Calculated properties

r²SCAN gives HgGaAlS4 (I-4) a ΔE(VB1–VB2) of 0.01 eV.
r²SCAN predicts that Mg11 Ni1 Y1 (C2/m) has a bare Drude plasma energy of 4.44 eV, a smallest principal Drude plasma energy ħω_p of 4.29 eV, a first (lowest) plasmon energy of 11.24 eV, a −Re(ε)/Im(ε) at a wavelength of 633 nm of 0.66, a solar-weighted absorptance of an optically thick sample of 26 % and a visible transmittance T$_{vis}$ at a film thickness of 10 nm of 19 %.
r²SCAN gives Li3 Sc3 Se8 Zr1 (R-3m) an electron effective mass for density of states calculations of 1.0 m_0, a conduction band effective density of states N$_{c}$ at 300 K of 2.7e+19 cm^-3, an energy distance from the lowest conduction band to the next of 0.02 eV, a hole effective mass m$_{p}$* of 0.53 m_0, a density-of-states mass m$_{d}$* for holes of 1.3 m_0 and a N$_{V}$ (300 K) of 3.8e+19 cm^-3.
r²SCAN shifted to the HSE06 gap gives F6 K1 Pu1 (P-31c) an E$_{onset}$ (direct absorption, α = 1/μm) of 6.28 eV, a computed E$_{onset}$ − E$_{g}$ of 2.44 eV, an E$_{onset}$ (direct absorption, α = 10/μm) of 6.42 eV, a direct contribution to the absorption coefficient at 589 nm of 0.00 per μm and a limiting efficiency of a 0.5-micrometre-thick solar cell based on the direct absorption spectrum of 0.0 %.